1. AlInS2 in C2/m, No. 12: SevenNet-0 (machine-learned potential) polycrystalline shear modulus in the Voigt-Reuss-Hill approximation 7.31 GPa, Hill Young's modulus EH 18.32 GPa, Hill-averaged Poisson ratio 0.253, polycrystalline longitudinal sound velocity 2.669 km/s, transverse acoustic velocity vT in polycrystalline form 1.535 km/s, Debye temperature from elastic constants 168.1 K
2. NbTaAs4 in P1, No. 1: GGA-PBEsol polycrystalline shear modulus in the Voigt-Reuss-Hill approximation 101.2 GPa, Hill Young's modulus EH 245.5 GPa, Hill-averaged Poisson ratio 0.213, polycrystalline longitudinal sound velocity 5.558 km/s, transverse acoustic velocity vT in polycrystalline form 3.357 km/s, Debye temperature from elastic constants 424.2 K
3. In2SnSe in I-42d: PET-OMat-S+D3(BJ) (machine-learned potential) polycrystalline shear modulus in the Voigt-Reuss-Hill approximation 13.45 GPa, Hill Young's modulus EH 36.20 GPa, elastic stiffness constant C11 47.20 GPa, elastic stiffness constant C12 34.38 GPa, elastic stiffness constant C13 33.64 GPa, elastic stiffness constant C33 54.02 GPa
4. MgHgO2 in R-3m: revPBE0 polycrystalline shear modulus in the Voigt-Reuss-Hill approximation 30.41 GPa, Hill Young's modulus EH 82.55 GPa, elastic stiffness constant C11 139.0 GPa, elastic stiffness constant C12 43.31 GPa, elastic stiffness constant C13 46.80 GPa, elastic stiffness constant C33 407.0 GPa
5. In2Sb4S8ClF in Cm, No. 8: SevenNet-0+D3(BJ) (machine-learned potential) polycrystalline shear modulus in the Voigt-Reuss-Hill approximation 15.69 GPa, Hill Young's modulus EH 40.42 GPa, frequency of the highest optical mode at Γ in the computed cell 316.8 cm⁻¹, mixing energy relative to InSb2S4F and InSb2S4Cl in the C2/m structure 2.474 meV/atom, Hill-averaged Poisson ratio 0.288
6. AlGaP2Te4Se4 in P1: HSE06 hybrid DFT polycrystalline shear modulus in the Voigt-Reuss-Hill approximation 11.44 GPa, Hill Young's modulus EH 27.96 GPa, mixing energy relative to AlPTe2Se2 and GaPTe2Se2 in the P1 structure -0.004 meV/atom, Hill-averaged Poisson ratio 0.222, polycrystalline longitudinal sound velocity 2.691 km/s, transverse acoustic velocity vT in polycrystalline form 1.609 km/s
7. AuRbK2Br2 in Imm2, No. 44: r2SCAN meta-GGA polycrystalline shear modulus in the Voigt-Reuss-Hill approximation 7.25 GPa, Hill Young's modulus EH 18.58 GPa, mixing energy relative to Rb3AuBr2 and K3AuBr2 in the Immm structure 3.810 meV/atom, Hill-averaged Poisson ratio 0.282, polycrystalline longitudinal sound velocity 2.518 km/s, transverse acoustic velocity vT in polycrystalline form 1.388 km/s
8. Cd3S2O in Cc, No. 9: MACE-MPA-0 (machine-learned potential) polycrystalline shear modulus in the Voigt-Reuss-Hill approximation 17.83 GPa, Hill Young's modulus EH 48.82 GPa, frequency of the highest optical mode at Γ in the computed cell 391.6 cm⁻¹, mixing energy relative to CdO and CdS in the P63mc structure 27.47 meV/atom, Hill-averaged Poisson ratio 0.369, polycrystalline longitudinal sound velocity 4.099 km/s